Simulation summary

## H-passivated Si(100)-2×1 with each dimer atom bonded to one H, reaction Si-H* + MoOCl4 → Si-(MoOCl4·H)*, slab cell with a surface area of 1.18 nm²
r2SCAN+rVV10 results
length of the new H-Mo bond in the product: 1.65 Å
length of the new O-Si bond in the product: 1.68 Å